Calculated properties

According to rev-vdW-DF2, the band of the O-H stretch of OH bonded to Si and Y (one mode per cell) at the reacting site before the step Y-O-H* + HfCl4 → Y-O-HfCl3* + HCl (earlier: YCp3 binds at O-H and loses Cp as CpH, then H2O replaces the grafted group's Cp with OH, releasing CpH (twice)) on α-cristobalite SiO2(101) with 4.9 single silanols per nm² (1.6 nm² cell) (remark: not checked against measurements; one OH had gained or lost an atom beforehand, which the equation doesn't show) has an infrared intensity I⊥ (per cell, field perpendicular to the surface plane) of 26 km/mol.